Task: estimate the r²SCAN result for the (101̄1) Hf₃Mo₂Si₃ surface (P6₃/mcm).
Answer: work function 3.70 eV

Task: estimate the r²SCAN result for Co4IrPd4 (Cmcm).
Answer: density 11.83 g/cm³, energy above competing phases 64 meV/atom, cohesive energy 4.67 eV/atom and states at Fermi level 0.62 per eV per atom